Calculated properties

Compound	Symmetry	Case	Method	Remark	Substitutional energy [eV]
PdSbSe	P213	S substituting for Se, 1 in 8	PET-OMAD-S (machine-learned potential)	-	0.01
Mo2S2SeTe	P3m1	As substituting for Se, 1 in 4	PBE+D3(BJ)	-	1.41
ScGa2AlO6	No. 146	Sn-for-Ga substitution (Sn(Ga)) (site 2 of 2), 1/8 substitution	r²SCAN	doubtful: it includes the strain energy of another functional's geometry	3.41
W3GeSi5	No. 44	Ga-for-Si substitution (Ga(Si)) (next to 5 Si and 5 W), 1/15 substitution	GGA-PBE	-	0.54
zinc-blende gallium mononitride	-	O-for-N substitution (O(N)), 1/16 substitution	MACE-MPA-0+D3(BJ) (machine-learned potential)	-	-1.88
Zn6S5Se	P3m1	Cd substituting for Zn (site 2 of 6), 1 in 18	DFT-LDA	doubtful: it includes the strain energy of another functional's geometry	0.54
GeSi5N8	No. 6	C-for-N substitution (C(N)) (site 1 of 8), 1/24 substitution	SevenNet-0+D3(BJ) (machine-learned potential)	-	3.70
IrCo2NiSi4	No. 6	Fe-for-Co substitution (Fe(Co)) (site 1 of 2), 1/8 substitution	GGA-PBEsol	-	0.22
TiSi3O8	No. 71	N-for-O substitution (N(O)) (site 2 of 3), 1/24 substitution	GGA-PBEsol	-	4.83
Na3AgIn2	Fd-3m	Au substituting for Ag, 1 in 4	AM05	doubtful: it includes the strain energy of another functional's geometry	-0.54
Ga3PSb2	P3m1	S substituting for P (site 1 of 2), 1 in 6	r²SCAN	doubtful: it includes the strain energy of another functional's geometry	0.03
LaHg2	No. 191	Sr-for-La substitution (Sr(La)), -3% (0001) epitaxial strain, dopant fraction 1/12	PET-OMat-S (machine-learned potential)	-	0.04